First-principles data

r2SCAN meta-GGA run on Ti2AlN in P63/mmc, B trapped at a vacancy of Ti, B next to 4 Al and 5 Ti, one Al atom moved from its own site to a site of Ti (remark: not checked against measurements) finished: binding energy of interstitial B to the vacancy (positive if they attract, without zero-point energy) = 0.25 eV, binding energy of interstitial B to the vacancy (positive if they attract, with zero-point energy) = 0.28 eV